- monolayer H-WTe2 on a polar monolayer of α-In2Se3, 2×2 on √3×√3 cells, rotated by 30°, the polar layer strained to fit, the polar layer's dipole away from H-WTe2, which lies on its sixfold side: r2SCAN+rVV10 (remark: not checked against measurements; rough, as the gap is nearly or fully closed) valence band edge of H-WTe2 relative to the vacuum below the polar layer -4.074 eV, conduction band offset (H-WTe2's edge minus the polar layer's) 1.328 eV, conduction band edge of H-WTe2 relative to the vacuum below the polar layer -2.897 eV